Computed values

- K2InGaSn4 (space group P21): phonons at Γ and the response to a field (r2SCAN+rVV10) relative permittivity ε_r (static, AMSET input) 21.8, effective PO phonon energy ħω_PO 9 meV
- NiAs-type MgTe (space group P63/mmc): phonons at Γ and the response to a field (r2SCAN+rVV10) relative permittivity ε_r (static, AMSET input) 17.6, effective PO phonon energy ħω_PO 33 meV
- 3R-silver aluminum oxide, temperature: 300, carriers: electrons, doping: 19: phonons at Γ and the response to a field (r2SCAN+rVV10) relative permittivity ε_r (static, AMSET input) 10.0, effective PO phonon energy ħω_PO 56 meV
- BiGeTe3 (space group R-3, rhombohedral), temperature: 600, bands: hse06, carriers: holes, doping: 19: phonons at Γ and the response to a field (r2SCAN+rVV10) relative permittivity ε_r (static, AMSET input) 27.8, effective PO phonon energy ħω_PO 15 meV
- AgIn(SeO4)2 (space group C2/m, monoclinic): phonons at Γ and the response to a field (r2SCAN) relative permittivity ε_r (static, AMSET input) 8.4, effective PO phonon energy ħω_PO 34 meV
- K2TlGaSn4 (space group Cc, monoclinic), temperature: 600, bands: hse06, carriers: holes, doping: 19: phonons at Γ and the response to a field (r2SCAN) relative permittivity ε_r (static, AMSET input) 30.4, effective PO phonon energy ħω_PO 8 meV
- Sr6Sn2NH (space group Fm-3m, cubic), temperature: 600, bands: hse06, carriers: holes, doping: 19: phonons at Γ and the response to a field (r2SCAN) relative permittivity ε_r (static, AMSET input) 30.1, effective PO phonon energy ħω_PO 19 meV
- AgAuGeSe3 (space group Cc), temperature: 600, bands: hse06, carriers: electrons, doping: 19: phonons at Γ and the response to a field (r2SCAN) relative permittivity ε_r (static, AMSET input) 10.4, effective PO phonon energy ħω_PO 16 meV
- MgHg3As16 (space group P1, triclinic), temperature: 600, bands: hse06, carriers: electrons, doping: 19: phonons at Γ and the response to a field (r2SCAN) relative permittivity ε_r (static, AMSET input) 19.3, effective PO phonon energy ħω_PO 9 meV
- SnGeTe2 (space group R3m), temperature: 300, bands: hse06, carriers: electrons, doping: 19: phonons at Γ and the response to a field (r2SCAN+rVV10) relative permittivity ε_r (static, AMSET input) 157.8, effective PO phonon energy ħω_PO 17 meV
- Cu3AgSnP10 (space group R3m, rhombohedral), temperature: 600, bands: hse06, carriers: electrons, doping: 19: phonons at Γ and the response to a field (r2SCAN) relative permittivity ε_r (static, AMSET input) 14.6, effective PO phonon energy ħω_PO 11 meV
- Mg3As2Te2Se4 (space group R-3m, rhombohedral), temperature: 600, bands: hse06, carriers: electrons, doping: 19: phonons at Γ and the response to a field (r2SCAN+rVV10) relative permittivity ε_r (static, AMSET input) 61.8, effective PO phonon energy ħω_PO 26 meV
- InGa12AlN14 (space group Pmm2, orthorhombic), temperature: 300, bands: hse06, carriers: holes, doping: 19: phonons at Γ and the response to a field (r2SCAN) relative permittivity ε_r (static, AMSET input) 10.1, effective PO phonon energy ħω_PO 89 meV
- CsNaSn2Sb2 (space group R3m): phonons at Γ and the response to a field (r2SCAN+rVV10) relative permittivity ε_r (static, AMSET input) 13.4, effective PO phonon energy ħω_PO 13 meV
- Zn2SnSb2I2 (space group P-4m2, tetragonal), temperature: 600, bands: hse06, carriers: electrons, doping: 19: phonons at Γ and the response to a field (r2SCAN+rVV10) relative permittivity ε_r (static, AMSET input) 10.6, effective PO phonon energy ħω_PO 13 meV
- W3Te4Se2 (space group C2/c, monoclinic), temperature: 900, bands: hse06, carriers: electrons, doping: 19: phonons at Γ and the response to a field (r2SCAN+rVV10) relative permittivity ε_r (static, AMSET input) 14.0, effective PO phonon energy ħω_PO 25 meV
- CsInSb4 (space group Pnma, orthorhombic), temperature: 600, bands: hse06, carriers: electrons, doping: 19: phonons at Γ and the response to a field (r2SCAN) relative permittivity ε_r (static, AMSET input) 11.9, effective PO phonon energy ħω_PO 11 meV
- Zn3TeS2 (space group Cc): phonons at Γ and the response to a field (r2SCAN) relative permittivity ε_r (static, AMSET input) 9.6, effective PO phonon energy ħω_PO 36 meV
- wurtzite beryllium telluride, temperature: 300, bands: hse06, carriers: holes, doping: 19: phonons at Γ and the response to a field (r2SCAN) relative permittivity ε_r (static, AMSET input) 8.0, effective PO phonon energy ħω_PO 61 meV
- Tl2CuZnScTe4 (space group R3m, rhombohedral), temperature: 600, bands: hse06, carriers: holes, doping: 19: phonons at Γ and the response to a field (r2SCAN) relative permittivity ε_r (static, AMSET input) 22.6, effective PO phonon energy ħω_PO 14 meV
- ZrSn2Se4 (space group C2/m): phonons at Γ and the response to a field (r2SCAN+rVV10) relative permittivity ε_r (static, AMSET input) 20.6, effective PO phonon energy ħω_PO 19 meV
- BaCu2O4 (space group I41/a), temperature: 900, bands: hse06, carriers: electrons, doping: 19: phonons at Γ and the response to a field (r2SCAN) relative permittivity ε_r (static, AMSET input) 12.7, effective PO phonon energy ħω_PO 30 meV
- In2S3 (space group R3m), temperature: 300, bands: hse06, carriers: electrons, doping: 19: phonons at Γ and the response to a field (r2SCAN) relative permittivity ε_r (static, AMSET input) 10.7, effective PO phonon energy ħω_PO 35 meV
- cinnabar-type HgSe (space group P3121), temperature: 600, bands: hse06, carriers: electrons, doping: 19: phonons at Γ and the response to a field (r2SCAN+rVV10) relative permittivity ε_r (static, AMSET input) 23.1, effective PO phonon energy ħω_PO 12 meV
- GeSiSe3 (space group C2/m): phonons at Γ and the response to a field (r2SCAN+rVV10) relative permittivity ε_r (static, AMSET input) 10.2, effective PO phonon energy ħω_PO 28 meV
- RhGeTe (space group Pbca, orthorhombic): phonons at Γ and the response to a field (r2SCAN) relative permittivity ε_r (static, AMSET input) 30.1, effective PO phonon energy ħω_PO 28 meV
- Ir2Si3S3 (space group R-3, rhombohedral), temperature: 900, bands: hse06, carriers: holes, doping: 19: phonons at Γ and the response to a field (r2SCAN+rVV10) relative permittivity ε_r (static, AMSET input) 14.6, effective PO phonon energy ħω_PO 47 meV
- BaMg2Bi2 (space group Pnma, orthorhombic), temperature: 600, bands: hse06, carriers: electrons, doping: 19: phonons at Γ and the response to a field (r2SCAN+rVV10) relative permittivity ε_r (static, AMSET input) 20.3, effective PO phonon energy ħω_PO 13 meV
- KGaSb4 (space group Pnma), temperature: 600, bands: hse06, carriers: holes, doping: 19: phonons at Γ and the response to a field (r2SCAN+rVV10) relative permittivity ε_r (static, AMSET input) 13.7, effective PO phonon energy ħω_PO 16 meV
- CdZn3BiSb7 (space group P2_1, monoclinic), temperature: 600, bands: hse06, carriers: electrons, doping: 19: phonons at Γ and the response to a field (r2SCAN+rVV10) relative permittivity ε_r (static, AMSET input) 14.4, effective PO phonon energy ħω_PO 16 meV
- cadmium diarsenide (space group I4_122, tetragonal), temperature: 300, bands: hse06, carriers: holes, doping: 19: phonons at Γ and the response to a field (r2SCAN+rVV10) relative permittivity ε_r (static, AMSET input) 17.7, effective PO phonon energy ħω_PO 13 meV
- Ga2Se5 (space group I4/m), temperature: 900, bands: hse06, carriers: holes, doping: 19: phonons at Γ and the response to a field (r2SCAN) relative permittivity ε_r (static, AMSET input) 25.3, effective PO phonon energy ħω_PO 24 meV